Computed values

Formula & Space group & Case & Method & Remark & Result \\
\hline
Rh & Fm-3m & P trapped at a vacancy, P next to 12 Rh & RPBE on rescaled r²SCAN geometries & not checked against measurements; it has a very soft mode at the vacancy, so its vibrations are rough & binding energy of interstitial P to the vacancy (positive if they attract, with zero-point energy from r2SCAN) 2.51 eV \\
IrAl & No. 221 & phosphorus trapped by the iridium vacancy, P next to 8 Al and 6 Ir & r²SCAN+rVV10 on rescaled r²SCAN geometries & not checked against measurements; the real crystal is probably full of vacancies, unlike this ideal one; the small cell strains the interstitial, raising its energy & binding energy of interstitial P to the vacancy (positive if they attract, without zero-point energy) 4.06 eV; binding energy of interstitial P to the vacancy (positive if they attract, with zero-point energy from r2SCAN) 4.10 eV \\